r2SCAN+rVV10 gives W grown pseudomorphically on Pd(111) (3-ML overlayer) (remark: the slab's magnetism may be an artefact) a surface work function of 5.46 eV, a closest film–substrate contact to Pd, first film layer of 2.70 angstrom, a mean Bader charge per first-layer atom of 0.29 e, an absolute value of the Hirshfeld-projected spin moment per atom, top layer of 0.00 μB and a d-band centre of the outermost atomic layer, referenced to the Fermi energy of 0.18 eV.